Computed values

Crystal	Symmetry	Case	Theory	Result
ScInO$_{3}$	#161	-	GGA-PBE	cell volume per atom 13 Å3/atom
ScSbSeTe$_{2}$	-	Te$_{Se}^{0}$ center in a sheet, 35-atom cell, from the pure elements	SevenNet-0 (machine-learned potential)	defect formation enthalpy ΔH$_{f}$ 0.1 eV
1T-SnS$_{2}$	-	freestanding sheet, 2 layers	LDA	hole effective mass m$_{h}$* harmonically averaged over directions 0.428 m_e
SnPtS4	C2/m	sheet, 2 layers	PBE+D3(BJ)	electron band mass 0.57 m_e